DFT results

amorphous InGaZnO4 with a low mass density of 5.53 g cm⁻³, In atom (neighbours O at 2.06, 2.13, 2.18, 2.21, 2.22 and 2.33 Å; nearest metal Ga at 3.02 Å; 3.66 Å from the defect) at an O vacancy holding one H (charge 0; as H on metal; the missing O was bonded to 3 In and 1 Ga; nearest metals Ga at 1.9 Å, In at 2.6 Å, In at 2.6 Å, In at 3.2 Å and Ga at 3.2 Å)
functional: LAK on r2SCAN geometries
remark: not checked against measurements; a learned potential made the glass; the isotropic part lacks core polarization; this form is never the stable one in HSE06
isotropic ¹¹⁵In hyperfine coupling: 25.2 MHz
principal ¹¹⁵In hyperfine value (smallest in size): 22.6 MHz
principal ¹¹⁵In hyperfine value (middle in size): 23.1 MHz
principal ¹¹⁵In hyperfine value (largest in size): 29.9 MHz